Calculated properties

## amorphous In-Ga-Zn oxide (In:Ga:Zn = 1:1:2), 12 O atoms (those within 4 Å of the defect) at an O vacancy (charge 0; the missing O was bonded to 3 In and 1 Zn; nearest metals In at 1.8 Å, Zn at 1.8 Å, In at 2.2 Å, In at 2.9 Å and Zn at 3.7 Å)
r2SCAN meta-GGA results
remark: not checked against measurements; a learned potential made the glass
average initial-state O 1s BE shift vs. the same atoms in the defect-free cell: -0.02 eV

## W–H bond scission of WH* to W* + H* over W(110)
r2SCAN+rVV10//rev-vdW-DF2 results
remark: the same calculation in rev-vdW-DF2 missed its lab check
E$_{a}$ from the adsorbed reactant: 0.08 eV

## amorphous ternary oxide containing indium and gallium in a mole ratio of 3 to 1, O atom (bonded to 3 In at 2.04 to 2.11 Å), defect-free, quenched sample 3
r2SCAN meta-GGA results
remark: such values missed their lab check; a learned potential made the glass
¹⁷O quadrupole coupling C_Q (eQV_zz/h): 5.74 MHz
asymmetry parameter η of the electric field gradient tensor: 0.20

## amorphous In-Ga-Zn oxide (In:Ga:Zn = 5:1:6), O atom (bonded to 1 In and 3 Zn; 3.19 Å from the defect) at interstitial H (charge +1; as a hydroxyl; nearest metals Zn at 2.6 Å, Zn at 2.6 Å, In at 2.6 Å, Zn at 2.8 Å and Zn at 2.8 Å)
HSE06 on r2SCAN geometries results
remark: such values missed their lab check; a learned potential made the glass; includes a lasting rearrangement of the glass
¹⁷O quadrupole coupling C_Q (eQV_zz/h): 3.70 MHz

## the aqueous cleavage of the Si-O bond of Si(OH)F2-OSi(OH)3 (a cluster model of SiO2) by HF with H3O⁺, 3 further explicit waters, etchant at 1 mol/L, its parts already together, associative path
LC-ωPBE-D3(BJ)/SMD//B3LYP-D4 results
remark: this method missed its lab check
free energy of the product complex with respect to the isolated reactants at 25 °C: 29.4 kJ/mol

## clean NiSi(010) surface (indexed in Pnma with b as the shortest axis), C atom (in C4H10AlO; bonded to 3 H and C; one of 2 alike) of reacted AlMe2(OiPr) (split into C4H10AlO (on Ni and Si) and CH3 (on Si)), coverage 0.44 per nm²
RPBE ΔSCF on r2SCAN+rVV10 geometries results
remark: not checked against measurements; the thin slab distorts; the surface is metastable, as it has a lower form; other products may be lower
core-level C 1s binding-energy shift (relative to C bonded to 3 H and C in gaseous AlMe2(OiPr), after adding the adsorbate-free surface's work function): -0.71 eV

## amorphous InGaZnO_x (In/Ga/Zn molar ratio 2/3/1), Ga atom (bonded to 4 O; to 5 O without the defect; 2.36 Å from the defect) at an O vacancy (charge +2; the missing O was bonded to 1 In and 2 Ga; nearest metals Ga at 2.2 Å, In at 2.3 Å, Ga at 2.4 Å, Ga at 3.4 Å and Zn at 3.5 Å)
r2SCAN meta-GGA results
remark: not checked against measurements; a learned potential made the glass; without the cell's charged background, about 0.2 eV higher per unit of positive charge; with the core hole its sign may differ
initial-state gallium 1s core-electron binding energy minus its mean value in the film without defects: -0.15 eV
initial-state Ga 1s core-level shift (CLS) from the same atom's binding energy in the pristine structure: 0.30 eV

## Ga$_{2}$O$_{3}$ in the amorphous phase, O atom (neighbours Ga at 1.86 Å (which has 5 O), Ga at 1.89 Å (4 O), Ga at 1.91 Å (5 O); 2.31 Å from the defect) at an O vacancy (charge +2; the missing O was bonded to 4 Ga; nearest metals Ga at 1.9 Å, Ga at 2.1 Å, Ga at 2.4 Å, Ga at 2.6 Å and Ga at 3.1 Å)
HSE06 ΔSCF on r2SCAN geometries results
remark: not checked against measurements; a learned potential made the glass; without the cell's charged background, about 0.2 eV higher per unit of positive charge
O 1s core-level binding energy shift relative to the O average in the defect-free film: 0.39 eV